First-principles data

| compound | case | theory | remark | intrinsic coercive field from max. dE/dP along the path, forward switching [MV/cm] | E_c,int from the path's maximum slope, backward direction [MV/cm] |
|---|---|---|---|---|---|
| polar orthorhombic (Pca21) ZrO2 with Y on 3.12% of the cation sites and V on 3.12% of the cation sites | stress-free, one quasi-random Zr30YVO64 cell, uniform polarization reversal through the tetragonal structure | DFT (r2SCAN) | the same calculation in r2SCAN+rVV10 missed its lab check; real films switch at far lower fields | 7.7 | 7.5 |